- YPt2InP (P4/nmm), at 10 GPa: LAK density of states within about 0.2 eV of the Fermi level 0.487 states/eV per atom
- monoclinic zirconium titanium molybdenum silicide ZrTiMoSi6 (P2, #3): GGA-PBEsol density of states within about 0.2 eV of the Fermi level 0.269 states/eV per atom
- hexagonal tungsten mononitride (P6_3mc, #186): GGA-PBE density of states within about 0.2 eV of the Fermi level 0.669 states/eV per atom, mean Fermi velocity 4.011 10⁵ m/s
- Co2OS (P-6m2), at 5 GPa: BLYP (remark: doubtful) density of states within about 0.2 eV of the Fermi level 0.753 states/eV per atom
- rhombohedral cadmium nickel selenide CdNiSe2 (R3m, #160), under biaxial strain of +1.6% in the (0001) plane: r²SCAN density of states within about 0.2 eV of the Fermi level 0.480 states/eV per atom, mean Fermi velocity 3.310 10⁵ m/s, spin polarisation near the Fermi level -32.33 %, largest spin moment on one atom 1.201 μB
- AuTl3 (Pm-3n): GGA-PBEsol (remark: doubtful) density of states within about 0.2 eV of the Fermi level 0.351 states/eV per atom
- antiperovskite MgCNi3: LAK density of states within about 0.2 eV of the Fermi level 0.876 states/eV per atom
- hexagonal sodium nitride (P6/mmm, #191), under +3.38% shear between [0001] and [1-100]: GGA-PBE (remark: doubtful) density of states within about 0.2 eV of the Fermi level 0.102 states/eV per atom
- orthorhombic CoFe intermetallic (Amm2, #38), -0.5% strain applied along the [001] axis: GGA-PBE density of states within about 0.2 eV of the Fermi level 0.883 states/eV per atom, spin polarisation near the Fermi level -63.05 %, largest spin moment on one atom 2.686 μB, energy relative to the unstrained cell 0.282 meV/atom, uniaxial stress, positive in tension -1.226 GPa [expt.: unstrained Fe0.5Co0.5 (alloy): ordered moment 2.9 μB (for Fe, neutron diffraction)]
- orthorhombic Co3Fe2Ni intermetallic (Pmm2, #25): GGA-PBEsol density of states within about 0.2 eV of the Fermi level 1.054 states/eV per atom, spin polarisation near the Fermi level -58.89 %, largest spin moment on one atom 2.531 μB
- monoclinic GeSi3C3Sn (Pm, #6), external pressure of 7.5 GPa: LDA density of states within about 0.2 eV of the Fermi level 0.109 states/eV per atom
- trigonal chromium molybdenum nitride CrMoN2 (P-3m1, #164): rSCAN density of states within about 0.2 eV of the Fermi level 0.639 states/eV per atom, mean Fermi velocity 4.579 10⁵ m/s
- tungsten rhenium sulfide WReS4, freestanding sheet, uniaxial ΔL/L_0 = -1% along the in-plane direction orthogonal to a shortest lattice vector: LDA density of states within about 0.2 eV of the Fermi level 0.473 states/eV per atom, energy relative to the unstrained cell 1.059 meV/atom, uniaxial stress, positive in tension -0.941 N/m
- hexagonal SrAu5 intermetallic (P6/mmm, #191): r²SCAN (remark: doubtful) density of states within about 0.2 eV of the Fermi level 0.381 states/eV per atom
- NbMoSSe3 (P3m1): GFN1-xTB (tight binding) density of states within about 0.2 eV of the Fermi level 0.779 states/eV per atom
- monoclinic platinum palladium nickel germanide PtPdNi2Ge4 (Pm, #6), under biaxial strain of -2% in the (001) plane: r²SCAN (remark: doubtful: the average over energy may be far from the value at the Fermi level itself, and can even change the other way) density of states within about 0.2 eV of the Fermi level 0.311 states/eV per atom